First-principles data

Task: estimate the rev-vdW-DF2 result for Mo(321) with adsorbed CH3CHCH2.
Answer: shortest bond from adsorbate C to surface Mo 2.19 Å, shortest bond from adsorbate H to surface Mo 2.17 Å, longest C-H bond length within the adsorbate 1.13 Å and longest C-C bond length within the adsorbate 1.51 Å